Calculated properties

amorphous-phase InGaZnO4, Zn atom (bonded to 4 O; 3.32 Å from the defect) at interstitial H (charge -1; as H on metal; nearest metals Zn at 1.7 Å, Zn at 1.7 Å, Zn at 2.6 Å, Zn at 2.8 Å and Zn at 3.3 Å) by HSE06 on r²SCAN geometries (remark: such values missed their lab check; a learned potential made the glass; usually not the lowest form at this charge; includes a lasting rearrangement of the glass) -> zinc-67 quadrupolar coupling C_Q 21.0 MHz